spin-polarized r2SCAN+rVV10 on geometries relaxed without spin predicts that a shorted capacitor of polar (Pca21) Hf0.5Zr0.5O2 (001) on Ti-ended TiN(111) and under Ta-ended TaN(111) (8 cation planes thick, ordered alloy, rock-salt TiN and rock-salt TaN strained to fit the film, abrupt single-domain model, polarization counted from cubic fluorite, at the bottom electrode) (remark: the same calculation in r2SCAN+rVV10 missed its lab check; an electrode reconstructed; includes any change in the interface's bonding) has a change in the interfacial barrier E_C − E_F on ferroelectric switching (P away from minus toward the electrode) of 0.68 eV.